Simulation summary

| Compound | Space group | Functional | Remark | Formation energy [eV/atom] |
|---|---|---|---|---|
| Ca6Tl2O | Fm-3m | r²SCAN | - | -0.96 |
| Ga5InP4Sb2 | #25 | TM | doubtful: it includes the strain energy of another functional's geometry | -0.20 |